r²SCAN gives interstitial nitrogen (N_{i}) diffusion in Ti2AlC (P6_3/mmc) (at the highest saddle for diffusion in three dimensions, N next to 1 C, host C displaced off the lattice sites) a shortest N-C interatomic distance of 1.42 Å and a distance from N to the nearest ideal C lattice site (vacant) of 0.26 Å.